Simulation summary

Sc₄As₃S (Cmmm) | OFR2 | electronic DOS in a window of about ±0.4 eV centered on the Fermi energy: 0.264 states/eV per atom
ScPtIn2 (C2/m) | TASK | electronic DOS in a window of about ±0.4 eV centered on the Fermi energy: 0.461 states/eV per atom
Sc₆Al₂CN (I4/mmm) | r2SCAN | electronic DOS in a window of about ±0.4 eV centered on the Fermi energy: 0.335 states/eV per atom
ordered Pt₃Al₀.₇₅Ga₀.₂₅ (P4̄2m) | r2SCAN | electronic DOS in a window of about ±0.4 eV centered on the Fermi energy: 0.486 states/eV per atom | formation energy referenced to the I4/mcm phases of Pt₃Al and Pt₃Ga: -0.141 meV/atom
SnAg₂InBi (P3m1) | vdW-DF3-opt2 | electronic DOS in a window of about ±0.4 eV centered on the Fermi energy: 0.393 states/eV per atom
CeCr₂CSi₂ (P4/mmm), neutral Cr antisite on the Si site (CrSi), 24-atom supercell | v2-sregTM | electronic DOS in a window of about ±0.4 eV centered on the Fermi energy: 1.167 states/eV per atom
TiV₅Pd₂ (P4̄m2), Mo dopant on a Ti site (Mo_{Ti}), sublattice concentration 1/4 | r2SCAN | electronic DOS in a window of about ±0.4 eV centered on the Fermi energy: 1.191 states/eV per atom
Y₃Zr₂N₄ (P3̄m1), neutral Zr antisite on the Y site (ZrY) (6-fold site), 36-atom supercell | r2SCAN | electronic DOS in a window of about ±0.4 eV centered on the Fermi energy: 0.373 states/eV per atom
Ta₃Ti₂C₅ (R3̄m), neutral vacancy on the Ta sublattice (VTa) (site 2 of 2), 40-atom supercell | r2SCAN+SOC | electronic DOS in a window of about ±0.4 eV centered on the Fermi energy: 0.228 states/eV per atom
Ti2AlC MAX phase (P63/mmc), Sb substituting for Ti, 1 in 16 | BEEF-vdW | electronic DOS in a window of about ±0.4 eV centered on the Fermi energy: 0.423 states/eV per atom
Sc2Ni2Si (Immm) | r2SCAN-L | electronic DOS in a window of about ±0.4 eV centered on the Fermi energy: 0.746 states/eV per atom
Ga₂AlN₂As (Pm), neutral vacancy on the N sublattice (VN) (site 1 of 4), 24-atom supercell | LDA | electronic DOS in a window of about ±0.4 eV centered on the Fermi energy: 0.173 states/eV per atom